{"compound": "RuLiNa4O4", "space_group": "C2", "method": "HSE06", "net magnetic moment μ [μB per atom]": 0.30}
{"compound": "Pd10Mn", "space_group": "C2/m", "system": "(100) surface, 13.4 Å film", "method": "PBEsol", "net magnetic moment μ [μB per atom]": 0.47}
{"compound": "TcCoSr2O6", "space_group": "I4/m", "system": "(100) surface, 10.9 Å film", "method": "HSE06", "remark": "not the ground state", "net magnetic moment μ [μB per atom]": 0.20}
{"compound": "Cr3K2CsTe6", "space_group": "C2/m", "method": "PBEsol", "net magnetic moment μ [μB per atom]": 0.75}